Calculated properties

## ordered Hf₀.₅Zr₀.₅Si₂ (P-1)
HSE results
computed E_gap: 0.0 eV

## HfMoO₄ (I4₁/amd)
r²SCAN results
computed E_gap: 1.8 eV

## MgZrNi₂Bi₂ (I-42d)
HSE12s results
computed E_gap: 0.2 eV

## CaAl₂Te₄ (I422), (100) slab, slab thickness = 16.0 Å
HSE results
computed E_gap: 2.4 eV

## Au₃In₄Sn₂ (I-4m2), (100) slab, slab thickness = 9.3 Å
HSEsol results
computed E_gap: 0.0 eV

## Rb₂CuTaSe₄ (Fddd)
HSE results
computed E_gap: 2.9 eV

## SrMgZn, (001) film, about 8 Å thick (on the ordered crystal's own axes), with Eu for the outermost Sr
r²SCAN results
computed E_gap: 0.0 eV

## AuCu3-type YSn₃
r²SCAN results
computed E_gap: 0.0 eV

## LuSc5IrO12 (P1)
HSE results
computed E_gap: 2.0 eV

## Ta₄AlSi (I422), (100) slab, slab thickness = 12.4 Å
r²SCAN+SOC results
computed E_gap: 0.0 eV

## Al₂B₃P₄As (R3m), (11-20) slab, slab thickness = 6.9 Å
HISS results
computed E_gap: 1.8 eV

## TaIr₄Al₅ (P4/mmm)
GGA-PBEsol results
computed E_gap: 0.0 eV